First-principles data

Formula, Space group, Theory, avg. NN distance at the Sb site (4 neighbors) [Å]
Ga6AlSb2As5, "Cm, #8", PBE, 2.648
B2SbAs, Pm, r²SCAN, 2.233
SbGaPAs, "Pm, #6", PBE, 2.775
MnNiSb2S6, "C2, #5", rev-vdW-DF2, 2.711